TaNbTe8 [P422] was studied in LDA (VWN) (remark: doubtful: it includes the strain energy of another functional's geometry), where its ΔH_mix relative to NbTe₄ (P4/mcc) and TaTe₄ (P4/mcc) equals -0.723 meV/atom.